Simulation summary

bare (001) surface of the monoclinic polymorph of WO3, ordered monolayer of the phosphonic acid C12H11O3P (R-PO(OH)2 → RPO3H* + H*, R = biphenyl-4-yl, H* on a surface anion) by BEEF-vdW on rev-vdW-DF2 geometries (remark: not checked against measurements; a small difference, which magnifies errors; at one density or more, protons moved, so the layer isn't quite the equation's product) -> reaction energy per added molecule (on going from 1.84 to 3.69 per nm², negative if favourable) -1.8 eV
bare TiN(100), inhibitor layer of 1-octanethiol (bound by OctSH → C8H17S* + ½ H2), 1.78 nm² cell by RPBE//r2SCAN+rVV10 (remark: r2SCAN+rVV10 missed its lab check on layers' densities and losses) -> reaction energy per added molecule (from 3.9 to 4.5 per nm²) 1.07 eV, reaction energy per added molecule (from 4.5 to 5 per nm²) 0.16 eV
bare Ru(0001), inhibitor layer of butanoic acid (bound by nPrCOOH → C4H7O2* + ½ H2), 1.57 nm² cell by rev-vdW-DF2//r2SCAN+rVV10 (remark: r2SCAN+rVV10 missed its lab check on layers' densities and losses) -> reaction energy per added molecule (from 0 to 0.6 per nm²) -1.46 eV, reaction energy per added molecule (from 0.6 to 1.3 per nm²) -1.55 eV, reaction energy per added molecule (from 1.3 to 1.9 per nm²) -1.52 eV, reaction energy per added molecule (from 1.9 to 2.5 per nm²) -1.65 eV, reaction energy per added molecule (from 2.5 to 3.8 per nm²) -1.47 eV, reaction energy per added molecule (from 3.8 to 4.4 per nm²) -1.75 eV
amorphous Si3N4 with 4.3 NH2 and 4.3 NH per 100 Å² of surface, inhibitor layer of ethanol (bound by EtOH → C2H5O* + H*, opening a bond of the surface), A = 1.16 nm² per cell by rev-vdW-DF2//r2SCAN+rVV10 (remark: r2SCAN+rVV10 missed its lab check on layers' densities and losses; one patch of a glass that a learned potential made; sensitive to the site; the slab has a lower form; this layer may not form) -> reaction energy per added molecule (from 0 to 0.9 per nm²) -1.71 eV
amorphous Al2O3 with 7.2 OH per nm², inhibitor layer of (diethylamino)trimethylsilane (bound by SiMe3(NEt2) + H* → SiC3H9* + C4H11N), 1.11 nm² cell by ωB97M-V//r2SCAN+rVV10 (remark: r2SCAN+rVV10 missed its lab check on layers' densities and losses; one patch of a glass that a learned potential made; the slab has a lower form; this layer may not form) -> reaction energy per added molecule (from 0 to 0.9 per nm²) -1.15 eV, reaction energy per added molecule (from 0.9 to 1.8 per nm²) -1.20 eV, reaction energy per added molecule (from 1.8 to 2.7 per nm²) -1.09 eV, reaction energy per added molecule (from 2.7 to 3.6 per nm²) -0.46 eV
bare anatase TiO2(101), ordered monolayer of the sulfonic acid C12H26O3S (R-SO3H → RSO3* + H*, R = dodecyl, H* on a surface anion) by rev-vdW-DF2 (remark: not checked against measurements; a small difference, which magnifies errors) -> reaction energy per added molecule (on going from 2.58 to 3.45 per nm², negative if favourable) -2.2 eV, reaction energy per added molecule (on going from 3.45 to 5.17 per nm², negative if favourable) -1.9 eV
pristine Mo(110), inhibitor layer of butylphosphonic acid (bound by BuPO3H2 → PC4H10O3* + ½ H2), A = 1.54 nm² per cell by rev-vdW-DF2//r2SCAN+rVV10 (remark: r2SCAN+rVV10 missed its lab check on layers' densities and losses) -> reaction energy per added molecule (from 3.9 to 4.6 per nm²) -2.86 eV, reaction energy per added molecule (from 4.6 to 5.2 per nm²) -1.71 eV
bare Cu(111), inhibitor layer of hexanethiol (bound by HexSH → C6H13S* + ½ H2), 1.48 nm² cell by rev-vdW-DF2//r2SCAN+rVV10 (remark: r2SCAN+rVV10 missed its lab check on layers' densities and losses) -> reaction energy per added molecule (from 4 to 4.7 per nm²) -1.37 eV, reaction energy per added molecule (from 4.7 to 5.4 per nm²) -1.09 eV, reaction energy per added molecule (from 5.4 to 6.1 per nm²) -1.60 eV, reaction energy per added molecule (from 6.1 to 6.7 per nm²) 2.44 eV
α-quartz SiO2(0001) with 9.7 geminal silanols per nm², ordered monolayer of the aminosilane C16H34F3NSi (O-H* + R-SiMe2(NMe2) → O-SiMe2R* + HNMe2, R = 12,12,12-trifluorododecyl) by r2SCAN+rVV10 on rev-vdW-DF2 geometries (remark: not checked against measurements; a small difference, which magnifies errors) -> reaction energy per added molecule (on going from 1.95 to 2.44 per nm², negative if favourable) -1.2 eV, reaction energy per added molecule (on going from 2.44 to 3.25 per nm², negative if favourable) -0.4 eV
amorphous Si2N2O (1.7 NH2/nm², 3.4 OH/nm², 3.4 NH/nm²), inhibitor layer of butanethiol (bound by BuSH + NH2* → C4H9S* + NH3), A = 1.18 nm² per cell by ωB97M-V//r2SCAN+rVV10 (remark: r2SCAN+rVV10 missed its lab check on layers' densities and losses; another form might fill its gaps; one patch of a glass that a learned potential made; the slab has a lower form; this layer may not form) -> reaction energy per added molecule (from 0.8 to 1.7 per nm²) -0.18 eV
pristine W(110), inhibitor layer of butyltrihydroxysilane (bound by Si(nBu)(OH)3 → SiC4H11O3* + ½ H2), A = 1.48 nm² per cell by r2SCAN+rVV10 (remark: this method missed its lab check on layers' densities and losses) -> reaction energy per added molecule (from 0 to 0.7 per nm²) -2.56 eV, reaction energy per added molecule (from 0.7 to 1.3 per nm²) -2.76 eV, reaction energy per added molecule (from 1.3 to 2 per nm²) -2.70 eV, reaction energy per added molecule (from 2 to 2.7 per nm²) -2.70 eV, reaction energy per added molecule (from 2.7 to 3.4 per nm²) -2.98 eV, reaction energy per added molecule (from 3.4 to 4 per nm²) -3.35 eV
bare (-111) surface of the monoclinic polymorph of HfO2, ordered monolayer of the thiol C11H22S (R-SH → RS* + H*, R = undec-10-enyl, H* on a surface anion) by BEEF-vdW on rev-vdW-DF2 geometries (remark: not checked against measurements; a small difference, which magnifies errors; at one density or more, protons moved, so the layer isn't quite the equation's product) -> reaction energy per added molecule (on going from 2.29 to 4.58 per nm², negative if favourable) -0.6 eV
clean tantalum (110) surface, ordered monolayer of the thiol C2H6S (R-SH → RS* + ½ H2, R = ethyl) by BEEF-vdW on rev-vdW-DF2 geometries (remark: not checked against measurements; a small difference, which magnifies errors) -> reaction energy per added molecule (on going from 3.72 to 4.35 per nm², negative if favourable) -2.0 eV, reaction energy per added molecule (on going from 4.35 to 5.21 per nm², negative if favourable) -1.4 eV
bare Ag(111), ordered monolayer of the phosphonic acid C18H39O3P (R-PO(OH)2 → RPO3H* + ½ H2, R = octadecyl) by r2SCAN+rVV10 on rev-vdW-DF2 geometries (remark: not checked against measurements; a small difference, which magnifies errors) -> reaction energy per added molecule (on going from 3.47 to 3.97 per nm², negative if favourable) -3.4 eV, reaction energy per added molecule (on going from 3.97 to 4.63 per nm², negative if favourable) -2.6 eV
clean gold (111) surface, ordered monolayer of the phosphonic acid C4H11O3P (R-PO(OH)2 → RPO3H* + ½ H2, R = butyl) by rev-vdW-DF2 (remark: not checked against measurements; without the herringbone reconstruction; a small difference, which magnifies errors) -> reaction energy per added molecule (on going from 3.43 to 3.92 per nm², negative if favourable) -0.5 eV, reaction energy per added molecule (on going from 3.92 to 4.58 per nm², negative if favourable) -0.9 eV
amorphous Ta2O5 film surface with an areal OH density of 4.7/nm², inhibitor layer of butanethiol (bound by BuSH + OH* → C4H9S* + H2O), A = 1.27 nm² per cell by HSE06-D3(BJ)//r2SCAN+rVV10 (remark: r2SCAN+rVV10 missed its lab check on layers' densities and losses; one patch of a glass that a learned potential made; the full layer is unfavourable at 200 °C and 100 Pa; the slab has a lower form) -> reaction energy per added molecule (from 2.4 to 3.1 per nm²) -0.17 eV, reaction energy per added molecule (from 3.1 to 3.9 per nm²) 0.21 eV
amorphous MoO3 with 4.1 OH/nm² (model of the native oxide on Mo), inhibitor layer of trimethoxy(propyl)silane (bound by Si(nPr)(OMe)3 → SiC5H13O2* + CH3O*), A = 1.46 nm² per cell by rev-vdW-DF2//r2SCAN+rVV10 (remark: r2SCAN+rVV10 missed its lab check on layers' densities and losses; one patch of a glass that a learned potential made; the reference surface relaxed to a lower form) -> reaction energy per added molecule (from 0 to 0.7 per nm²) -0.92 eV
bare GaN(10-10), ordered monolayer of the thiol C12H26S (R-SH → RS* + H*, R = dodecyl, H* on a surface anion) by BEEF-vdW on rev-vdW-DF2 geometries (remark: not checked against measurements; a small difference, which magnifies errors) -> reaction energy per added molecule (on going from 2.43 to 3.04 per nm², negative if favourable) -3.0 eV, reaction energy per added molecule (on going from 3.04 to 4.06 per nm², negative if favourable) -3.2 eV
bare Ir(111), ordered monolayer of the thiol C8H18S (R-SH → RS* + ½ H2, R = octyl) by BEEF-vdW on rev-vdW-DF2 geometries (remark: not checked against measurements; a thicker slab probably binds a little more strongly; a small difference, which magnifies errors) -> reaction energy per added molecule (on going from 3.93 to 4.49 per nm², negative if favourable) -1.4 eV, reaction energy per added molecule (on going from 4.49 to 5.24 per nm², negative if favourable) -1.7 eV
H-passivated Si(111) surface with one H per top-layer Si, ordered monolayer of the alkene C14H28 (Si-H* + R-CH=CH2 → Si-CH2CH2R*, R = dodecyl) by optB88-vdW on rev-vdW-DF2 geometries (remark: not checked against measurements; a small difference, which magnifies errors) -> reaction energy per added molecule (on going from 3.13 to 3.91 per nm², negative if favourable) -3.1 eV, reaction energy per added molecule (on going from 3.91 to 5.21 per nm², negative if favourable) -0.1 eV
Cu2O(100) with a bridging OH density of 5.6 nm⁻², as a model of the native oxide on Cu, inhibitor layer of acetic acid (bound by AcOH + OH* → C2H3O2* + H2O), A = 1.43 nm² per cell by rev-vdW-DF2//r2SCAN+rVV10 (remark: r2SCAN+rVV10 missed its lab check on layers' densities and losses) -> reaction energy per added molecule (from 0 to 0.7 per nm²) -0.17 eV, reaction energy per added molecule (from 0.7 to 1.4 per nm²) -0.01 eV, reaction energy per added molecule (from 1.4 to 2.1 per nm²) -0.38 eV, reaction energy per added molecule (from 2.1 to 2.8 per nm²) -0.06 eV, reaction energy per added molecule (from 2.8 to 3.5 per nm²) -0.24 eV, reaction energy per added molecule (from 3.5 to 4.2 per nm²) -0.23 eV